Simulation summary

According to DFT (PBEsol), a neutral vacant Fe site in CoFe [P21/m, monoclinic] (periodic cell with 32 atoms) has a D(E) averaged from about 0.4 eV below to about 0.4 eV above E_F of 0.952 states/eV per atom, a spin polarization around the Fermi energy of -54.32 %, a total magnetization of the cell of 66.16 μB and a maximum spin magnetic moment on a single atom of 2.641 μB.
According to WC, a C atom occupying a N lattice site (site 1 of 6) in InGa5N6 [P3m1, trigonal] (1 out of 18) (remark: doubtful: it includes the strain energy of another functional's geometry) has a substitution energy E_sub of 3.74 eV.